First-principles data

Task: estimate the DFT-r2SCAN result for V3Si2O8 (011) in Cmce.
Answer: surface energy 1.74 J/m²

Q: What does DFT-r2SCAN give for Ag16ScGa7B8Se32 (100) in I-4 (remark: perhaps lowered by a distortion)?
A: The surface energy is 0.69 J/m².

Task: estimate the DFT-r2SCAN result for the (10-13) surface of Ti2Mn3Si in P63/mmc.
Answer: surface energy 2.29 J/m²

Task: estimate the r2SCAN+rVV10 result for the (012) surface of K2TeS3 in P21/c.
Answer: surface energy 0.27 J/m²

Q: What does DFT-r2SCAN give for Ba4CaMnSi8B4O28 (010) in Fmm2 (remark: perhaps lowered by a distortion)?
A: The surface energy is 1.30 J/m².

Q: What does r2SCAN+rVV10 give for the (110) surface of Gd3AlO in Pm-3m?
A: The surface energy is 1.38 J/m².

Q: What does r2SCAN+rVV10 give for Ag2HgSnSe3S (010) in Cm?
A: The surface energy is 0.45 J/m².

Task: estimate the r2SCAN+rVV10 result for BaAu2Bi4 (211) in P42/mnm (remark: perhaps lowered by a distortion).
Answer: surface energy 0.54 J/m²

Task: estimate the DFT-r2SCAN result for CdAlSbTe (01-15) in R3m (remark: may be polar).
Answer: surface energy 0.56 J/m²

Task: estimate the DFT-r2SCAN result for CuNi2O4 (211) in I41/amd.
Answer: surface energy 1.26 J/m²

Q: What does DFT-r2SCAN give for Ba8W7N24Se (100) in P1 (remark: may be polar)?
A: The surface energy is 0.47 J/m².

Q: What does DFT-r2SCAN give for LiRu3Al4 (001) in Pmmm?
A: The surface energy is 1.79 J/m².